Simulation summary

Within r2SCAN meta-GGA, TaPd$_6$Ag in P4/mmm is found to have a unscreened plasma energy of free electrons of 4.65 eV, a least unscreened plasma energy over polarisations of 3.56 eV, a lowest plasmon of 21.69 eV, a sunlight absorbed by an opaque piece of 40 %, a daylight through a 10 nm film of 11 % and a width of hyperbolic range of 0.00 eV. Mg$_3$NiIn$_3$Ge$_2$ in P-62m was studied in r2SCAN meta-GGA, where its colour CIELAB (L*) equals 84, its colour CIELAB (a*) equals -1, its colour CIELAB (b*) equals 4 and its colour CIELAB (C*) equals 4. Within r2SCAN meta-GGA, LaRhAgSn$_2$ in P4/nmm is found to have a reflectance (450 nm) of 40 %, a reflectance (550 nm) of 46 %, a reflectance (633 nm) of 48 % and a reflectance (650 nm) of 50 %. ordered Hg$_{0.5}$Cd$_{0.5}$Te in Pbcn was studied in r2SCAN+rVV10 shifted to the HSE06 gap, where its refractive index at long wavelengths equals 2.96, its electronic permittivity equals 8.79, its refractive index at 589 nm equals 3.49, its birefringence at long wavelengths equals 0.361, its birefringence at 589 nm equals 0.591 and its onset of direct absorption at 1 per μm equals 2.13 eV. K$_2$ScCrO$_4$ in P2/m was studied in r2SCAN+U, where its field gradient Vzz (Sc) equals 3.72 ×10²¹ V/m², its field gradient's asymmetry (Sc) equals 0.19, its quadrupole coupling size (Sc) equals 19.8 MHz, its highest NQR line (Sc) equals 4.23 MHz, its field gradient Vzz (Cr) equals 1.41 ×10²¹ V/m² and its field gradient's asymmetry (Cr) equals 0.28. BaMgVF6 in P-31c was studied in r2SCAN+U, where its magnetisation equals 0.25 T. Yb$_3$B$_5$O$_{12}$ in Pmna was studied in HSE06 hybrid DFT, where its calculated least direct gap equals 4.41 eV. ordered Zr$_{0.25}$Ti$_{0.75}$ in Pmm2 was studied in r2SCAN meta-GGA, where its plasma frequency equals 3.62 eV, its rms Fermi velocity equals 3.34 ×10⁵ m/s, its resistivity times mean free path equals 13.3 ×10⁻¹⁶ Ω m², its lowest plasma frequency equals 3.59 eV, its highest plasma frequency equals 3.66 eV and its resistivity times mean free path along best axis equals 12.1 ×10⁻¹⁶ Ω m². Within r2SCAN+rVV10 shifted to the HSE06 gap, NpOAt in P4/nmm is found to have a refractive index at 589 nm (across c) of 2.51 and a refractive index at 589 nm (along c) of 2.34. NbCo$_2$Rh in P4/mmm was studied in r2SCAN meta-GGA, where its mean spins with what they induce (Co) equals 0.89 μB. HfNiPtCu in I-4m2 was studied in r2SCAN meta-GGA, where its interband ε2 (3 eV) equals 18 and its interband ε2 (5 eV) equals 12. Within r2SCAN meta-GGA, MnIn$_5$ in I4/mcm is found to have a net moment of 0.0 μB/atom. AgHfF5 in Immm was studied in r2SCAN meta-GGA, where its mean Bader basin volume (Ag) equals 21.2 Å³, its mean Bader basin volume (Hf) equals 9.8 Å³ and its mean Bader basin volume (F) equals 16.8 Å³. Within r2SCAN meta-GGA, CaMgIn$_6$ in P-6m2 is found to have a quadrupole coupling size (Mg) of 0.459 MHz and a highest NQR line (Mg) of 0.138 MHz. LaRh$_2$SnP in P4/nmm was studied in r2SCAN meta-GGA, where its states at Fermi level with spin-orbit coupling equals 0.55 per eV per atom. Within r2SCAN meta-GGA, MgInCrS$_4$ in Imma is found to have a mean Bader charge (Mg) of 1.68 e, a mean Bader charge (In) of 1.47 e, a mean Bader charge (Cr) of 1.46 e and a mean Bader charge (S) of -1.15 e.